{"compound": "gas-phase reaction of CrO2Cl2 with (CH3)3CNH2 giving CrO2((CH3)3CNH)Cl and HCl", "method": "transition-state theory with Eckart tunneling on PW6B95-D3(BJ)//ωB97X-D3(BJ)", "remark": "the same calculation in ωB97M-V missed its lab check on rates", "log₁₀[k_∞(100 °C)/(cm³ molec⁻¹ s⁻¹)]": -21.3, "log₁₀[k_∞(200 °C)/(cm³ molec⁻¹ s⁻¹)]": -20.1, "log₁₀[k_∞(300 °C)/(cm³ molec⁻¹ s⁻¹)]": -19.2, "log₁₀[k_∞(400 °C)/(cm³ molec⁻¹ s⁻¹)]": -18.7}
{"compound": "gas-phase protolysis Cu(iPr-amd) + (CH3)3CNH2 → Cu((CH3)3CNH) + HiPr-amd", "system": "HiPr-amd: N,N'-diisopropylacetamidine, iPr-amd: N,N'-diisopropylacetamidinate", "method": "transition-state theory with Eckart tunneling on PBE0-D3(BJ)//ωB97X-D3(BJ)", "remark": "the same calculation in ωB97M-V missed its lab check on rates; in ωB97M-V at 300 °C it's limited by the products' separation, so only an upper bound; overstated, as the saddle lies below the reactants; the pair may be trapped as a complex", "log₁₀[k_∞(100 °C)/(cm³ molec⁻¹ s⁻¹)]": -17.7, "log₁₀[k_∞(200 °C)/(cm³ molec⁻¹ s⁻¹)]": -15.8, "log₁₀[k_∞(300 °C)/(cm³ molec⁻¹ s⁻¹)]": -14.5, "log₁₀[k_∞(400 °C)/(cm³ molec⁻¹ s⁻¹)]": -13.6}
{"compound": "the gas-phase ligand exchange Ti(N(CH3)2)4 + SiH2I2 → Ti(N(CH3)2)3I + SiH2IN(CH3)2", "method": "transition-state theory with Eckart tunneling on PBE0-D3(BJ)//ωB97X-D3(BJ)", "remark": "not checked against measurements; part of the path wasn't followed, so the barrier may be higher; overstated, as the saddle lies below the reactants", "log₁₀[k_∞(100 °C)/(cm³ molec⁻¹ s⁻¹)]": -16.1, "log₁₀[k_∞(200 °C)/(cm³ molec⁻¹ s⁻¹)]": -16.3, "log₁₀[k_∞(300 °C)/(cm³ molec⁻¹ s⁻¹)]": -16.4, "log₁₀[k_∞(400 °C)/(cm³ molec⁻¹ s⁻¹)]": -16.5}
{"compound": "oxygen-transfer redox reaction PtCl2(CO)2(g) + N2O(g) → PtOCl2(CO)2(g) + N2(g)", "method": "transition-state theory with Eckart tunneling on PW6B95-D3(BJ)//ωB97X-D3(BJ)", "remark": "the same calculation in ωB97M-V missed its lab check on rates; a lower saddle may exist; needs a change of spin, so may be far slower; a path in another spin may be far faster; strong spin-orbit coupling is left out; a far lower saddle may exist", "log10 of the HPL rate coefficient (cm³ molecule⁻¹ s⁻¹) on the triplet PES at 100 °C": -56.1, "log10 of the HPL rate coefficient (cm³ molecule⁻¹ s⁻¹) on the triplet PES at 200 °C": -46.8, "log10 of the HPL rate coefficient (cm³ molecule⁻¹ s⁻¹) on the triplet PES at 300 °C": -40.8, "log10 of the HPL rate coefficient (cm³ molecule⁻¹ s⁻¹) on the triplet PES at 400 °C": -36.5}
{"compound": "gas-phase protolysis Pt(MeCp)(CH3)2I + HI → Pt(MeCp)(CH3)I2 + CH4", "method": "transition-state theory with Eckart tunneling on r2SCAN-D4//ωB97X-D3(BJ)", "remark": "the same calculation in ωB97M-V missed its lab check on rates", "log₁₀[k_∞(100 °C)/(cm³ molec⁻¹ s⁻¹)]": -26.4, "log₁₀[k_∞(200 °C)/(cm³ molec⁻¹ s⁻¹)]": -23.8, "log₁₀[k_∞(300 °C)/(cm³ molec⁻¹ s⁻¹)]": -22.1, "log₁₀[k_∞(400 °C)/(cm³ molec⁻¹ s⁻¹)]": -20.9}
{"compound": "the gas-phase protolysis HfF4 + HBr → HfBrF3 + HF", "method": "transition-state theory with Eckart tunneling on r2SCAN-D4//ωB97X-D3(BJ)", "remark": "the same calculation in ωB97M-V missed its lab check on rates", "log₁₀[k_∞(100 °C)/(cm³ molec⁻¹ s⁻¹)]": -13.3, "log₁₀[k_∞(200 °C)/(cm³ molec⁻¹ s⁻¹)]": -13.1, "log₁₀[k_∞(300 °C)/(cm³ molec⁻¹ s⁻¹)]": -13.0, "log₁₀[k_∞(400 °C)/(cm³ molec⁻¹ s⁻¹)]": -12.9}
{"compound": "gas-phase reaction Cu(acac)2 + Al(C2H5)3 → Cu(C2H5)(acac) + Al(C2H5)2(acac)", "system": "acac: acetylacetonate", "method": "transition-state theory with Eckart tunneling on PW6B95-D3(BJ)//ωB97X-D3(BJ)", "remark": "not checked against measurements; a far lower saddle may exist; overstated, as the saddle lies below the reactants", "log₁₀[k_∞(100 °C)/(cm³ molec⁻¹ s⁻¹)]": -14.2, "log₁₀[k_∞(200 °C)/(cm³ molec⁻¹ s⁻¹)]": -14.7, "log₁₀[k_∞(300 °C)/(cm³ molec⁻¹ s⁻¹)]": -15.0, "log₁₀[k_∞(400 °C)/(cm³ molec⁻¹ s⁻¹)]": -15.2}
{"compound": "the gas-phase silylation Ru(CH2CHCH2)2(cod) + Si2H6 → Ru(CH2CHCH2)(SiH3)(cod) + SiH3CH2CHCH2", "system": "cod: 1,5-cyclooctadiene", "method": "transition-state theory with Eckart tunneling on r2SCAN-D4//ωB97X-D3(BJ)", "remark": "not checked against measurements; part of the path wasn't followed, so the barrier may be higher; a far lower saddle may exist; another path may be far faster", "log₁₀[k_∞(100 °C)/(cm³ molec⁻¹ s⁻¹)]": -31.7, "log₁₀[k_∞(200 °C)/(cm³ molec⁻¹ s⁻¹)]": -27.9, "log₁₀[k_∞(300 °C)/(cm³ molec⁻¹ s⁻¹)]": -25.5, "log₁₀[k_∞(400 °C)/(cm³ molec⁻¹ s⁻¹)]": -23.8}
{"compound": "gas-phase reaction GaH2(C2H5) + H2 → GaH3 + C2H6", "method": "transition-state theory with Eckart tunneling on ωB97M-V//ωB97X-D3(BJ)", "remark": "this method missed its lab check on rates", "log₁₀[k_∞(100 °C)/(cm³ molec⁻¹ s⁻¹)]": -29.6, "log₁₀[k_∞(200 °C)/(cm³ molec⁻¹ s⁻¹)]": -26.1, "log₁₀[k_∞(300 °C)/(cm³ molec⁻¹ s⁻¹)]": -23.7, "log₁₀[k_∞(400 °C)/(cm³ molec⁻¹ s⁻¹)]": -22.0}
{"compound": "the gas-phase protolysis Ir(Me-amd)(CO)2 + HCOOH → Ir(HCOO)(CO)2 + HMe-amd", "system": "HMe-amd: N,N'-dimethylacetamidine, Me-amd: N,N'-dimethylacetamidinate", "method": "transition-state theory with Eckart tunneling on r2SCAN-D4//ωB97X-D3(BJ)", "remark": "the same calculation in ωB97M-V missed its lab check on rates", "log₁₀[k_∞(100 °C)/(cm³ molec⁻¹ s⁻¹)]": -18.1, "log₁₀[k_∞(200 °C)/(cm³ molec⁻¹ s⁻¹)]": -17.6, "log₁₀[k_∞(300 °C)/(cm³ molec⁻¹ s⁻¹)]": -17.2, "log₁₀[k_∞(400 °C)/(cm³ molec⁻¹ s⁻¹)]": -16.9}
{"compound": "exchange reaction SiH2F2(g) + BH3(g) → SiH3F(g) + BH2F(g)", "method": "transition-state theory with Eckart tunneling on PBE0-D3(BJ)//ωB97X-D3(BJ)", "remark": "not checked against measurements", "log₁₀[k_∞(100 °C)/(cm³ molec⁻¹ s⁻¹)]": -18.5, "log₁₀[k_∞(200 °C)/(cm³ molec⁻¹ s⁻¹)]": -17.4, "log₁₀[k_∞(300 °C)/(cm³ molec⁻¹ s⁻¹)]": -16.6, "log₁₀[k_∞(400 °C)/(cm³ molec⁻¹ s⁻¹)]": -16.0}
{"compound": "gas-phase oxidative addition of HF at Rh(C2H4)2(acac) to form RhH(C2H4)2(acac)F", "system": "acac: acetylacetonate", "method": "transition-state theory with Eckart tunneling on PBE0-D3(BJ)//ωB97X-D3(BJ)", "remark": "the same calculation in ωB97M-V missed its lab check on rates; may be far slower at low pressure", "log₁₀[k_∞(100 °C)/(cm³ molec⁻¹ s⁻¹)]": -34.4, "log₁₀[k_∞(200 °C)/(cm³ molec⁻¹ s⁻¹)]": -29.8, "log₁₀[k_∞(300 °C)/(cm³ molec⁻¹ s⁻¹)]": -26.8, "log₁₀[k_∞(400 °C)/(cm³ molec⁻¹ s⁻¹)]": -24.7}
{"compound": "gas-phase reaction GeH3OH + H2O → GeH2(OH)2 + H2", "method": "transition-state theory with Eckart tunneling on r2SCAN-D4//ωB97X-D3(BJ)", "remark": "the same calculation in ωB97M-V missed its lab check on rates", "log₁₀[k_∞(100 °C)/(cm³ molec⁻¹ s⁻¹)]": -33.2, "log₁₀[k_∞(200 °C)/(cm³ molec⁻¹ s⁻¹)]": -29.1, "log₁₀[k_∞(300 °C)/(cm³ molec⁻¹ s⁻¹)]": -26.4, "log₁₀[k_∞(400 °C)/(cm³ molec⁻¹ s⁻¹)]": -24.4}
{"compound": "oxygen-transfer redox reaction Pt(CH3)2(CO)(g) + N2O(g) → PtO(CH3)2(CO)(g) + N2(g)", "method": "transition-state theory with Eckart tunneling on PBE0-D3(BJ)//ωB97X-D3(BJ)", "remark": "the same calculation in ωB97M-V missed its lab check on rates; a lower saddle may exist; a far lower saddle may exist", "log₁₀[k_∞(100 °C)/(cm³ molec⁻¹ s⁻¹)]": -34.7, "log₁₀[k_∞(200 °C)/(cm³ molec⁻¹ s⁻¹)]": -30.1, "log₁₀[k_∞(300 °C)/(cm³ molec⁻¹ s⁻¹)]": -27.0, "log₁₀[k_∞(400 °C)/(cm³ molec⁻¹ s⁻¹)]": -24.9}
{"compound": "gas-phase reaction W(CH3)5F + HF → W(CH3)4F2 + CH4", "method": "transition-state theory with Eckart tunneling on ωB97M-V//ωB97X-D3(BJ)", "remark": "this method missed its lab check on rates", "log₁₀[k_∞(100 °C)/(cm³ molec⁻¹ s⁻¹)]": -17.1, "log₁₀[k_∞(200 °C)/(cm³ molec⁻¹ s⁻¹)]": -16.5, "log₁₀[k_∞(300 °C)/(cm³ molec⁻¹ s⁻¹)]": -16.1, "log₁₀[k_∞(400 °C)/(cm³ molec⁻¹ s⁻¹)]": -15.8}
{"compound": "gas-phase protolysis Ti(CH3)2Cp2 + HCOOH → Ti(HCOO)(CH3)2Cp + CpH", "method": "transition-state theory with Eckart tunneling on ωB97M-V//ωB97X-D3(BJ)", "remark": "this method missed its lab check on rates; part of the path wasn't followed, so the barrier may be higher", "log₁₀[k_∞(100 °C)/(cm³ molec⁻¹ s⁻¹)]": -28.2, "log₁₀[k_∞(200 °C)/(cm³ molec⁻¹ s⁻¹)]": -25.4, "log₁₀[k_∞(300 °C)/(cm³ molec⁻¹ s⁻¹)]": -23.5, "log₁₀[k_∞(400 °C)/(cm³ molec⁻¹ s⁻¹)]": -22.1}
{"compound": "gas-phase reaction MoH2(O)Cl2 + H2 → MoH3(O)Cl + HCl", "method": "transition-state theory with Eckart tunneling on ωB97M-V//ωB97X-D3(BJ) (ωB97X-V for some structures)", "remark": "this method missed its lab check on rates", "log₁₀[k_∞(100 °C)/(cm³ molec⁻¹ s⁻¹)]": -31.2, "log₁₀[k_∞(200 °C)/(cm³ molec⁻¹ s⁻¹)]": -27.2, "log₁₀[k_∞(300 °C)/(cm³ molec⁻¹ s⁻¹)]": -24.6, "log₁₀[k_∞(400 °C)/(cm³ molec⁻¹ s⁻¹)]": -22.7}
{"compound": "gas-phase reaction NH3 + SiCl(OSiH3)3 → HCl + Si(NH2)(OSiH3)3", "system": "second reactant: a molecular model of a chloride; surface modeled: silica", "method": "transition-state theory with Eckart tunneling on CCSD(T)//ωB97X-D3(BJ)", "remark": "not checked against measurements", "log₁₀[k_∞(100 °C)/(cm³ molec⁻¹ s⁻¹)]": -21.4, "log₁₀[k_∞(200 °C)/(cm³ molec⁻¹ s⁻¹)]": -19.9, "log₁₀[k_∞(300 °C)/(cm³ molec⁻¹ s⁻¹)]": -18.9, "log₁₀[k_∞(400 °C)/(cm³ molec⁻¹ s⁻¹)]": -18.1}
{"compound": "gas-phase reaction GeCl4 + PH3 → GeCl3PH2 + HCl", "method": "transition-state theory with Eckart tunneling on r2SCAN-D4//ωB97X-D3(BJ)", "remark": "the same calculation in ωB97M-V missed its lab check on rates", "log₁₀[k_∞(100 °C)/(cm³ molec⁻¹ s⁻¹)]": -30.5, "log₁₀[k_∞(200 °C)/(cm³ molec⁻¹ s⁻¹)]": -26.8, "log₁₀[k_∞(300 °C)/(cm³ molec⁻¹ s⁻¹)]": -24.3, "log₁₀[k_∞(400 °C)/(cm³ molec⁻¹ s⁻¹)]": -22.5}
{"compound": "exchange reaction Ti(CH3)2I2(g) + Al(CH3)3(g) → Ti(CH3)3I(g) + Al(CH3)2I(g)", "method": "transition-state theory with Eckart tunneling on PW6B95-D3(BJ)//ωB97X-D3(BJ)", "remark": "not checked against measurements; a lower saddle may exist; part of the path wasn't followed, so the barrier may be higher", "log₁₀[k_∞(100 °C)/(cm³ molec⁻¹ s⁻¹)]": -18.2, "log₁₀[k_∞(200 °C)/(cm³ molec⁻¹ s⁻¹)]": -17.6, "log₁₀[k_∞(300 °C)/(cm³ molec⁻¹ s⁻¹)]": -17.2, "log₁₀[k_∞(400 °C)/(cm³ molec⁻¹ s⁻¹)]": -16.9}
{"compound": "oxygen-transfer redox reaction Pt(CH2CHCH2)2(g) + N2O(g) → PtO(CH2CHCH2)2(g) + N2(g)", "method": "transition-state theory with Eckart tunneling on PBE0-D3(BJ)//ωB97X-D3(BJ)", "remark": "the same calculation in ωB97M-V missed its lab check on rates; a far lower saddle may exist", "log₁₀[k_∞(100 °C)/(cm³ molec⁻¹ s⁻¹)]": -42.2, "log₁₀[k_∞(200 °C)/(cm³ molec⁻¹ s⁻¹)]": -35.8, "log₁₀[k_∞(300 °C)/(cm³ molec⁻¹ s⁻¹)]": -31.6, "log₁₀[k_∞(400 °C)/(cm³ molec⁻¹ s⁻¹)]": -28.7}
{"compound": "the gas-phase protolysis ZrCl4 + (CH3)3CNH2 → Zr((CH3)3CNH)Cl3 + HCl", "method": "transition-state theory with Eckart tunneling on PBE0-D3(BJ)//ωB97X-D3(BJ)", "remark": "the same calculation in ωB97M-V missed its lab check on rates", "log₁₀[k_∞(100 °C)/(cm³ molec⁻¹ s⁻¹)]": -21.6, "log₁₀[k_∞(200 °C)/(cm³ molec⁻¹ s⁻¹)]": -20.0, "log₁₀[k_∞(300 °C)/(cm³ molec⁻¹ s⁻¹)]": -18.9, "log₁₀[k_∞(400 °C)/(cm³ molec⁻¹ s⁻¹)]": -18.1}
{"compound": "exchange reaction MoF5(g) + SiH2Cl2(g) → MoHF4(g) + SiHCl2F(g)", "method": "transition-state theory with Eckart tunneling on PBE0-D3(BJ)//ωB97X-D3(BJ) (ωB97X-V for some structures)", "remark": "not checked against measurements", "log₁₀[k_∞(100 °C)/(cm³ molec⁻¹ s⁻¹)]": -20.5, "log₁₀[k_∞(200 °C)/(cm³ molec⁻¹ s⁻¹)]": -19.4, "log₁₀[k_∞(300 °C)/(cm³ molec⁻¹ s⁻¹)]": -18.7, "log₁₀[k_∞(400 °C)/(cm³ molec⁻¹ s⁻¹)]": -18.1}
{"compound": "the gas-phase protolysis NiCp2 + HBr → NiCpBr + CpH", "method": "transition-state theory with Eckart tunneling on r2SCAN-D4//ωB97X-D3(BJ)", "remark": "the same calculation in ωB97M-V missed its lab check on rates; part of the path wasn't followed, so the barrier may be higher", "log₁₀[k_∞(100 °C)/(cm³ molec⁻¹ s⁻¹)]": -19.7, "log₁₀[k_∞(200 °C)/(cm³ molec⁻¹ s⁻¹)]": -18.2, "log₁₀[k_∞(300 °C)/(cm³ molec⁻¹ s⁻¹)]": -17.2, "log₁₀[k_∞(400 °C)/(cm³ molec⁻¹ s⁻¹)]": -16.5}